DFT results

We ran ωB97M-V//r²SCAN+rVV10 on the reaction Ru(CO)3(tmm·H)* + H2 → Ru(CO)2(tmm·H)(H2)* + CO on amorphous MoO3 with 4.1 OH per nm² (a model of molybdenum's native oxide), carrying the product of O-H* + Ru(tmm)(CO)3 → O-Ru(CO)3(tmm·H)* (slab cell with a surface area of 1.46 nm²) (remark: not checked against measurements; one patch of a glass that a learned potential made; the ligand could probably leave far faster unaided) and found that its ETS − E(separated reactants) is 1.22 eV. When tetrakis(dimethylamido)hafnium adsorbed on a full inhibitor layer of octylphosphonic acid (bound by OctPO3H2 + OH* → PC8H18O3* + H2O; 4.1 per nm²), less one molecule per cell, on amorphous SiO2 with 4.1 OH per nm² (1.45 nm² cell, gas at 10 Pa) is calculated with transition-state theory on ωB97M-V//r²SCAN+rVV10 (remark: not checked against measurements; one patch of a glass that a learned potential made; the reference layer relaxed to a lower form; the slab has a lower form; with estimated vibrations), the log10 of the fractional coverage of physisorbed or chemisorbed intact molecules in equilibrium with the gas at 250 °C, not counting reactions is -6.7. When the reaction O-H* + Mo(NMe2)4 → O-Mo(NMe2)3* + HNMe2 (Mo(NMe2)4 = tetrakis(dimethylamido)molybdenum) on OH-terminated a-WO3 (4.1 OH/nm²) as a model for tungsten native oxide (lateral cell area 1.46 nm², under 10 Pa of gas) is calculated with transition-state theory on optB88-vdW//r²SCAN+rVV10 (remark: not checked against measurements; one patch of a glass that a learned potential made), the Ea for desorption of the gaseous product (Arrhenius, 250 °C) is 0.89 eV and the log10 k_des (k_des in s⁻¹) for the gaseous product at 250 °C is 9.9. When Mo(CO)6 adsorbed on a full inhibitor layer of butylamine (bound by BuNH2 → C4H10N* + ½ H2; 5.6 per nm²) on bare (100) face of TiN (slab cell with a surface area of 1.78 nm²) is calculated with transition-state theory on optB88-vdW//r²SCAN+rVV10 (remark: not checked against measurements; its electronic state is in doubt; with estimated vibrations), the log10 of the molecular desorption rate constant in s⁻¹ at 150 °C is 12.7. When HfCl4 adsorbed on a full inhibitor layer of butanethiol (bound by BuSH → C4H9S* + ½ H2; 7.0 per nm²), less one molecule per cell, on clean (111) facet of Rh (lateral cell area 0.99 nm², under 10 Pa of gas) is calculated with transition-state theory on rev-vdW-DF2//r²SCAN+rVV10 (remark: not checked against measurements; its electronic state is in doubt; r2SCAN+rVV10's magnetism here may be an artefact; the reference layer relaxed to a lower form; with estimated vibrations), the log10 of the fractional coverage of physisorbed or chemisorbed intact molecules in equilibrium with the gas at 250 °C, not counting reactions is -10.2. We ran RPBE//r²SCAN+rVV10 on the reaction Hf(NMe2)4 → Hf(NMe2)3* + NMe2* (Hf(NMe2)4 = tetrakis(dimethylamido)hafnium) on bare RuO2(110) (1.18 nm² cell) (remark: not checked against measurements; its electronic state is in doubt; r2SCAN+rVV10's magnetism here may be an artefact) and found that its reaction energy before product desorption, relative to the separated reactants, with the surface annealed is -1.72 eV. When the reaction [C4H10O3Si]H* + Ru(EtCp)2 → [C4H10O3Si]Ru(EtCp)* + EtCpH (Ru(EtCp)2 = bis(ethylcyclopentadienyl)ruthenium) at a full inhibitor layer of butyltrihydroxysilane (bound by Si(nBu)(OH)3 + NH2* → SiC4H11O3* + NH3; 3.4 per nm²) on amorphous Si3N4 with 4.3 NH2 and 4.3 NH per 100 Å² of surface (lateral cell area 1.16 nm², under 10 Pa of gas) is calculated with transition-state theory on ωB97M-V//r²SCAN+rVV10 (remark: not checked against measurements; its edge-sharing tetrahedra may be unusually reactive; one patch of a glass that a learned potential made; the slab has a lower form; with estimated vibrations), the log10 k_des (k_des in s⁻¹) for the gaseous product at 250 °C is 11.4. When the reaction O-H* + HfCl4 → O-HfCl3* + HCl at a full inhibitor layer of (dimethylamino)trimethylsilane (bound by SiMe3(NMe2) + H* → SiC3H9* + C2H7N; 3.4 per nm²), less one molecule per cell, on OH/H-terminated Si(100)-(2×1) (one of each per dimer, all OH on the same side of the dimer row) (slab cell with a surface area of 1.18 nm²) is calculated with optB88-vdW//r²SCAN+rVV10 (remark: not checked against measurements), the reaction energy including product desorption, relative to the separated reactants is -0.60 eV.